| crystal | case | method | electron affinity [eV] |
|---|---|---|---|
| WTe$_{2}$ | nanosheet, -0.8% in-plane uniaxial strain perpendicular to the shortest lattice vector | PBEsol | 3.48 |